Calculations on antifluorite sodium selenide with OFR2 yield a calculated band gap of 2.4 eV. With HSE06 hybrid DFT, we obtain for CsCu2I3 (No. 63) (geometry: r2SCAN-rVV10) a calculated band gap of 3.2 eV.